Simulation summary

[GW (G0W0@PBE)] Si2N2O [Cmc21]: calculated minimum vertical band gap = 6.955 eV